{"compound": "ordered Cd₀.₈Zn₀.₂Se", "space_group": "R3m", "method": "r2SCAN+rVV10", "phonon cut-off frequency ν_max [cm-1]": 232, "highest Γ-point LO phonon wavenumber [cm-1]": 232, "mean vibrational frequency [cm-1]": 128, "θ_D (from mean phonon frequency) [K]": 246, "max. phononic bandgap width [cm-1]": 0, "zero-point vibrational energy (ZPVE) [meV atom⁻¹]": 23.9}
{"compound": "GdCuS2", "space_group": "P21/c", "method": "DFT-r2SCAN", "phonon cut-off frequency ν_max [cm-1]": 320, "highest Γ-point LO phonon wavenumber [cm-1]": 320, "mean vibrational frequency [cm-1]": 177, "θ_D (from mean phonon frequency) [K]": 340, "max. phononic bandgap width [cm-1]": 19, "zero-point vibrational energy (ZPVE) [meV atom⁻¹]": 32.9}
{"compound": "AlSbO3", "space_group": "R-3", "method": "r2SCAN+rVV10", "phonon cut-off frequency ν_max [cm-1]": 823, "highest Γ-point LO phonon wavenumber [cm-1]": 823, "mean vibrational frequency [cm-1]": 418, "θ_D (from mean phonon frequency) [K]": 801, "max. phononic bandgap width [cm-1]": 15, "zero-point vibrational energy (ZPVE) [meV atom⁻¹]": 77.7}
{"compound": "Y₆BaSi₃B₆O₂₄F₂", "space_group": "P3m1", "method": "DFT-r2SCAN", "phonon cut-off frequency ν_max [cm-1]": 1247, "highest Γ-point LO phonon wavenumber [cm-1]": 1240, "mean vibrational frequency [cm-1]": 507, "θ_D (from mean phonon frequency) [K]": 972, "max. phononic bandgap width [cm-1]": 25, "zero-point vibrational energy (ZPVE) [meV atom⁻¹]": 94.3}
{"compound": "TiCr₃Cu₂S₈", "space_group": "R-3m", "method": "DFT-r2SCAN", "phonon cut-off frequency ν_max [cm-1]": 394, "mean vibrational frequency [cm-1]": 235, "θ_D (from mean phonon frequency) [K]": 451, "max. phononic bandgap width [cm-1]": 16, "zero-point vibrational energy (ZPVE) [meV atom⁻¹]": 43.7, "c_v at 298 K [J g⁻¹ K⁻¹]": 0.528}
{"compound": "BaCu₄TiO₁₇P₄", "space_group": "P42₁2", "method": "DFT-r2SCAN", "phonon cut-off frequency ν_max [cm-1]": 1184, "highest Γ-point LO phonon wavenumber [cm-1]": 1181, "mean vibrational frequency [cm-1]": 464, "θ_D (from mean phonon frequency) [K]": 889, "max. phononic bandgap width [cm-1]": 162, "zero-point vibrational energy (ZPVE) [meV atom⁻¹]": 86.2}
{"compound": "Hf (hafnium)", "space_group": "P6₃/mmc", "method": "DFT-r2SCAN", "phonon cut-off frequency ν_max [cm-1]": 133, "mean vibrational frequency [cm-1]": 94, "θ_D (from mean phonon frequency) [K]": 181, "max. phononic bandgap width [cm-1]": 0, "zero-point vibrational energy (ZPVE) [meV atom⁻¹]": 17.6, "c_v at 298 K [J g⁻¹ K⁻¹]": 0.137, "measured": "Hf (phase not stated): Debye temperature 252 K (mostly from low-temperature calorimetry)"}
{"compound": "Ho7PtI12", "space_group": "R-3", "method": "r2SCAN+rVV10", "remark": "has imaginary modes; may be too low, without LO-TO splitting", "phonon cut-off frequency ν_max [cm-1]": 181}
{"compound": "α-NaFeO2-type potassium bismuth sulfide", "method": "r2SCAN+rVV10", "phonon cut-off frequency ν_max [cm-1]": 277, "highest Γ-point LO phonon wavenumber [cm-1]": 277, "mean vibrational frequency [cm-1]": 145, "θ_D (from mean phonon frequency) [K]": 277, "max. phononic bandgap width [cm-1]": 0, "zero-point vibrational energy (ZPVE) [meV atom⁻¹]": 26.9}
{"compound": "Bi₂Ag₃K₂Cs", "space_group": "R-3m", "method": "r2SCAN+rVV10", "phonon cut-off frequency ν_max [cm-1]": 182, "highest Γ-point LO phonon wavenumber [cm-1]": 182, "mean vibrational frequency [cm-1]": 81, "θ_D (from mean phonon frequency) [K]": 155, "max. phononic bandgap width [cm-1]": 26, "zero-point vibrational energy (ZPVE) [meV atom⁻¹]": 15.0}
{"compound": "σ-nickel diphosphate", "space_group": "P2₁/c", "method": "r2SCAN+U", "phonon cut-off frequency ν_max [cm-1]": 1252, "highest Γ-point LO phonon wavenumber [cm-1]": 1252, "mean vibrational frequency [cm-1]": 495, "θ_D (from mean phonon frequency) [K]": 949, "max. phononic bandgap width [cm-1]": 196, "zero-point vibrational energy (ZPVE) [meV atom⁻¹]": 92.0}
{"compound": "NbPtGa", "space_group": "F-43m", "method": "DFT-r2SCAN", "phonon cut-off frequency ν_max [cm-1]": 254, "highest Γ-point LO phonon wavenumber [cm-1]": 240, "mean vibrational frequency [cm-1]": 173, "θ_D (from mean phonon frequency) [K]": 331, "max. phononic bandgap width [cm-1]": 13, "zero-point vibrational energy (ZPVE) [meV atom⁻¹]": 32.1}
{"compound": "AlMnAg₂Se₄", "space_group": "I-4", "method": "r2SCAN+rVV10", "phonon cut-off frequency ν_max [cm-1]": 348, "mean vibrational frequency [cm-1]": 150, "θ_D (from mean phonon frequency) [K]": 288, "max. phononic bandgap width [cm-1]": 89, "zero-point vibrational energy (ZPVE) [meV atom⁻¹]": 27.9, "c_v at 298 K [J g⁻¹ K⁻¹]": 0.307}
{"compound": "Co₁₀Ba₃O₁₇", "space_group": "R-3m", "method": "r2SCAN+U", "remark": "may be too low, without LO-TO splitting", "phonon cut-off frequency ν_max [cm-1]": 724}
{"compound": "SO₂ (sulfur(IV) oxide)", "space_group": "Aea2", "method": "r2SCAN+rVV10", "phonon cut-off frequency ν_max [cm-1]": 1355, "highest Γ-point LO phonon wavenumber [cm-1]": 1355, "mean vibrational frequency [cm-1]": 402, "θ_D (from mean phonon frequency) [K]": 770, "max. phononic bandgap width [cm-1]": 599, "zero-point vibrational energy (ZPVE) [meV atom⁻¹]": 74.7}
{"compound": "Sn₂Fe₁₀NiBa₂O₂₂", "space_group": "P-3m1", "method": "r2SCAN+U", "phonon cut-off frequency ν_max [cm-1]": 743, "mean vibrational frequency [cm-1]": 349, "θ_D (from mean phonon frequency) [K]": 670, "max. phononic bandgap width [cm-1]": 21, "zero-point vibrational energy (ZPVE) [meV atom⁻¹]": 64.9, "c_v at 298 K [J g⁻¹ K⁻¹]": 0.483}
{"compound": "AgCd2AlTe4", "space_group": "I-42m", "method": "r2SCAN+rVV10", "phonon cut-off frequency ν_max [cm-1]": 317, "highest Γ-point LO phonon wavenumber [cm-1]": 316, "mean vibrational frequency [cm-1]": 123, "θ_D (from mean phonon frequency) [K]": 235, "max. phononic bandgap width [cm-1]": 128, "zero-point vibrational energy (ZPVE) [meV atom⁻¹]": 22.8}
{"compound": "mullite-type Al₅O₉B", "method": "DFT-r2SCAN", "phonon cut-off frequency ν_max [cm-1]": 1440, "highest Γ-point LO phonon wavenumber [cm-1]": 1440, "mean vibrational frequency [cm-1]": 538, "θ_D (from mean phonon frequency) [K]": 1032, "max. phononic bandgap width [cm-1]": 248, "zero-point vibrational energy (ZPVE) [meV atom⁻¹]": 100.1}
{"compound": "Al₄CdO₇", "space_group": "C2/c", "method": "DFT-r2SCAN", "phonon cut-off frequency ν_max [cm-1]": 989, "highest Γ-point LO phonon wavenumber [cm-1]": 989, "mean vibrational frequency [cm-1]": 459, "θ_D (from mean phonon frequency) [K]": 880, "max. phononic bandgap width [cm-1]": 0, "zero-point vibrational energy (ZPVE) [meV atom⁻¹]": 85.3}
{"compound": "Zn₄B₆O₁₂Te", "space_group": "I-43m", "method": "DFT-r2SCAN", "phonon cut-off frequency ν_max [cm-1]": 1135, "highest Γ-point LO phonon wavenumber [cm-1]": 1118, "mean vibrational frequency [cm-1]": 556, "θ_D (from mean phonon frequency) [K]": 1067, "max. phononic bandgap width [cm-1]": 14, "zero-point vibrational energy (ZPVE) [meV atom⁻¹]": 103.4}
{"compound": "NbGd₃O₇", "space_group": "P-1", "method": "DFT-r2SCAN", "phonon cut-off frequency ν_max [cm-1]": 850, "mean vibrational frequency [cm-1]": 315, "θ_D (from mean phonon frequency) [K]": 604, "max. phononic bandgap width [cm-1]": 13, "zero-point vibrational energy (ZPVE) [meV atom⁻¹]": 58.5, "c_v at 298 K [J g⁻¹ K⁻¹]": 0.326}
{"compound": "K₄FrF₅", "space_group": "C2/m", "method": "DFT-r2SCAN", "phonon cut-off frequency ν_max [cm-1]": 313, "highest Γ-point LO phonon wavenumber [cm-1]": 313, "mean vibrational frequency [cm-1]": 146, "θ_D (from mean phonon frequency) [K]": 279, "max. phononic bandgap width [cm-1]": 0, "zero-point vibrational energy (ZPVE) [meV atom⁻¹]": 27.1}
{"compound": "NiPtIrO6", "space_group": "P-31c", "method": "r2SCAN+U", "remark": "may be too low, without LO-TO splitting", "phonon cut-off frequency ν_max [cm-1]": 662}
{"compound": "LuKO₂", "space_group": "R-3m", "method": "DFT-r2SCAN", "phonon cut-off frequency ν_max [cm-1]": 530, "highest Γ-point LO phonon wavenumber [cm-1]": 523, "mean vibrational frequency [cm-1]": 262, "θ_D (from mean phonon frequency) [K]": 502, "max. phononic bandgap width [cm-1]": 12, "zero-point vibrational energy (ZPVE) [meV atom⁻¹]": 48.7}